Simulation summary

r2SCAN meta-GGA run on Ca3Mg9Rh2 (Immm, no. 71) finished: L* = 85, CIE 1976 a* coordinate = 3, color parameter b* = 1, CIELAB chroma = 3
r2SCAN meta-GGA run on HfMoAl (Amm2, no. 38) finished: L* = 81, CIE 1976 a* coordinate = 1, color parameter b* = 2, CIELAB chroma = 3
r2SCAN meta-GGA run on CaYAgIn (F-43m, no. 216) finished: L* = 72, CIE 1976 a* coordinate = 1, color parameter b* = -2, CIELAB chroma = 3
r2SCAN meta-GGA run on Sc2Ru12Si7 (P-6, no. 174) finished: L* = 80, CIE 1976 a* coordinate = -1, color parameter b* = 0.00, CIELAB chroma = 1
r2SCAN meta-GGA run on CaPtIn4 (Cmcm, no. 63) finished: L* = 85, CIE 1976 a* coordinate = 0.00, color parameter b* = 3, CIELAB chroma = 3
r2SCAN meta-GGA run on anticotunnite dimagnesium germanide finished: L* = 80, CIE 1976 a* coordinate = 0.00, color parameter b* = -4, CIELAB chroma = 4
r2SCAN meta-GGA run on Mg2PdSi (R3m, no. 160) finished: L* = 71, CIE 1976 a* coordinate = 4, color parameter b* = -5, CIELAB chroma = 7
r2SCAN meta-GGA run on La2Pd3ZnAs4 (P-4m2, no. 115) finished: L* = 74, CIE 1976 a* coordinate = -2, color parameter b* = -1, CIELAB chroma = 2
r2SCAN meta-GGA run on MgPtGa5 (P4/mmm, no. 123) finished: L* = 88, CIE 1976 a* coordinate = 3, color parameter b* = -2, CIELAB chroma = 3
r2SCAN meta-GGA run on Lu2Ni2Al (Immm) finished: L* = 78, CIE 1976 a* coordinate = 1, color parameter b* = 2, CIELAB chroma = 3
r2SCAN meta-GGA run on V2W6Mo (P-3m1, no. 164) finished: L* = 79, CIE 1976 a* coordinate = 2, color parameter b* = 2, CIELAB chroma = 2
r2SCAN meta-GGA run on Nb4InC2N (P-6m2, no. 187) finished: L* = 77, CIE 1976 a* coordinate = 0.00, color parameter b* = 1, CIELAB chroma = 1
r2SCAN meta-GGA run on YIrPdIn (F-43m, no. 216) finished: L* = 72, CIE 1976 a* coordinate = 6, color parameter b* = 1, CIELAB chroma = 6
r2SCAN meta-GGA run on TiVMoMn (P4mm, no. 99) finished: L* = 80, CIE 1976 a* coordinate = 1, color parameter b* = 0.00, CIELAB chroma = 1
r2SCAN meta-GGA run on YPt7Sn2Ge2 (I4/mmm, no. 139) finished: L* = 78, CIE 1976 a* coordinate = 3, color parameter b* = -3, CIELAB chroma = 4
r2SCAN meta-GGA run on Nb6PtSn (Pm-3) finished: L* = 84, CIE 1976 a* coordinate = 0.00, color parameter b* = 3, CIELAB chroma = 3
r2SCAN meta-GGA run on Ba2RuPdGa6 (R-3m, no. 166) finished: L* = 76, CIE 1976 a* coordinate = -1, color parameter b* = -1, CIELAB chroma = 2
r2SCAN meta-GGA run on Y3Mg3PtSi2 (P-62m, no. 189) finished: L* = 74, CIE 1976 a* coordinate = 8, color parameter b* = -5, CIELAB chroma = 9
r²SCAN+rVV10 run on Y2N (P-3m1) finished: L* = 56, CIE 1976 a* coordinate = 3, color parameter b* = 2, CIELAB chroma = 4
r²SCAN+rVV10 run on Ac2Ni2Br (R-3m, no. 166) finished: L* = 72, CIE 1976 a* coordinate = 0.00, color parameter b* = 5, CIELAB chroma = 5
r2SCAN meta-GGA run on MoGaGe (P3212) finished: L* = 76, CIE 1976 a* coordinate = -1, color parameter b* = 0.00, CIELAB chroma = 1
r2SCAN meta-GGA run on La2Nb3Si4 (P21/c, no. 14) finished: L* = 75, CIE 1976 a* coordinate = 0.00, color parameter b* = 1, CIELAB chroma = 1
r²SCAN+rVV10 run on Au3Bi2Sb (Cmcm, no. 63) finished: L* = 82, CIE 1976 a* coordinate = 3, color parameter b* = 5, CIELAB chroma = 6
r2SCAN meta-GGA run on Mg7Au2 (P-3m1, no. 164) finished: L* = 92, CIE 1976 a* coordinate = 0.00, color parameter b* = 2, CIELAB chroma = 2